Simulation summary

gas-phase negative ion formation via e⁻ + PFBr2 → PBr2⁻ + F by r²SCAN-D4//ωB97X-D3(BJ) (remark: not checked against measurements) => thermodynamic threshold (T = 0 K) 3.18 eV
reaction HCl* → Cl* + H* on Ni/Si-terminated NiSi(010) (axes b < a < c) by harmonic transition-state theory on RPBE//rev-vdW-DF2 (remark: the reactant is unbound in this method, so this means little) => log10 of the forward rate constant in s⁻¹ at 200 °C 10.6, log10 of the forward rate constant in s⁻¹ at 300 °C 10.8, log10 of the forward rate constant in s⁻¹ at 400 °C 10.9
V_O with H and F added, near the amorphous HfO2/amorphous InGaZn4O7 interface, 0.6 Å from interface 1 on the amorphous InGaZn4O7 side by DFT-HSE06 (remark: one site in one model; a nearby site is lower; a lower state of another sort isn't counted; includes a wider rearrangement of the stack; a lower structure may be missing; not checked against measurements) => passivation energy E_pass with H2 and F2 molecules as atom reservoirs, negative for exothermic, at mid-gap EF of amorphous InGaZn4O7 -4.88 eV, passivation reaction energy (negative if exothermic) from HF (Fermi level at mid-gap of amorphous InGaZn4O7) -1.98 eV
gas-phase reaction Mo(CO)5 → Mo(CO)4 + CO by a collision-limit estimate on r²SCAN-D4//PBE0-D3(BJ) (remark: not checked against measurements) => upper bound on log10(k∞/s⁻¹) at 200 °C -0.3, upper bound on log10(k∞/s⁻¹) at 300 °C 2.9, upper bound on log10(k∞/s⁻¹) at 400 °C 5.2